DFT results

Calculations on N_Se in free-standing monolayer 2H-WSe$_{2}$ with dielectric-dependent range-separated hybrid r2SCAN (remark: a charge is only barely stable) yield an equilibrium charge state at midgap of -1 e, a largest stable q (signed) of 1 e and a lowest accessible stable charge state q of -1 e.

Calculations on Ta_W with an adjacent S vacancy in freestanding single-layer 2H-WS$_{2}$ with r2SCAN+rVV10 yield an equilibrium charge state at midgap of -1 e.

Calculations on an in-layer molybdenum interstitial in freestanding single-layer 2H-MoS$_{2}$ biaxially stretched by 2% with HSE06 yield an equilibrium charge state at midgap of 0.00 e, a largest stable q (signed) of 1 e and a lowest accessible stable charge state q of 0.00 e.

Calculations on Pt_Se in free-standing monolayer 2H-MoSe$_{2}$ with HSE06 yield an equilibrium charge state at midgap of 0.00 e, a largest stable q (signed) of 0.00 e and a lowest accessible stable charge state q of -1 e.